DFT results

According to r2SCAN+rVV10, a free-standing (111) film of 5 cation layers cut from monoclinic (P21/c) Hf0.5Zr0.5O2 (Hf and Zr in alternate planes, with 2 × (O replaced by 2 F) on each face per 49 Å² cell) (remark: not checked against measurements) has a mean bond length of F bound to 1 cation (at the face with the higher vacuum level) of 1.91 Å, a mean Bader charge of F bound to 1 cation (at the face with the higher vacuum level) of -0.69 e, a mean bond length of F bound to 2 cations (at the face with the higher vacuum level) of 2.13 Å, a mean Bader charge of F bound to 2 cations (at the face with the higher vacuum level) of -0.76 e, a mean bond length of O bound to 3 cations (at the face with the higher vacuum level) of 2.12 Å and a mean Bader charge of O bound to 3 cations (at the face with the higher vacuum level) of -1.29 e. At the r2SCAN+rVV10 level, an isolated slab with 8 metal-atom layers built from bulk ferroelectric Pca21 ZrO2 in the (011) orientation (1×2 slab, polar c axis, 3 added F⁻ at the positive face and as many F on O sites at the negative face per 76 Å² cell) (remark: not checked against measurements; it may have no barrier to the lower form; only metastable) shows a mean bond length of F bound to 1 cation (at the polarization's negative face) of 1.92 Å, a mean Bader charge of F bound to 1 cation (at the polarization's negative face) of -0.70 e, a mean bond length of F bound to 2 cations (at the polarization's negative face) of 2.20 Å, a mean Bader charge of F bound to 2 cations (at the polarization's negative face) of -0.78 e, a mean bond length of O bound to 2 cations (at the polarization's negative face) of 2.03 Å and a mean Bader charge of O bound to 2 cations (at the polarization's negative face) of -1.32 e. At the r2SCAN+rVV10 level, an unsupported 3-cation-layer HfO2 (-111) slab cleaved from the monoclinic P21/c phase (4 × (O → 2 F) per face per cell, cell area 44 Å²) (remark: not checked against measurements) shows a mean bond length of F bound to 1 cation (at the surface) of 1.88 Å, a mean Bader charge of F bound to 1 cation (at the surface) of -0.65 e, a mean bond length of F bound to 2 cations (at the surface) of 2.14 Å, a mean Bader charge of F bound to 2 cations (at the surface) of -0.72 e, a mean bond length of F bound to 3 cations (at the surface) of 2.23 Å and a mean Bader charge of F bound to 3 cations (at the surface) of -0.78 e. According to r2SCAN+rVV10, a freestanding (100)-oriented brookite (Pbca) TiO2 film 6 cation layers thick (1 adsorbed HF per face per 28 Å² surface unit cell, indices based on a 9.2 × 5.4 × 5.1 Å unit cell) (remark: not checked against measurements) has a mean bond length of F bound to 1 cation (at the surface) of 1.82 Å, a mean Bader charge of F bound to 1 cation (at the surface) of -0.68 e, a mean bond length of O bound to 2 cations (at the surface) of 1.82 Å, a mean Bader charge of O bound to 2 cations (at the surface) of -1.02 e, a mean bond length of O bound to 3 cations (at the surface) of 1.94 Å and a mean Bader charge of O bound to 3 cations (at the surface) of -1.15 e.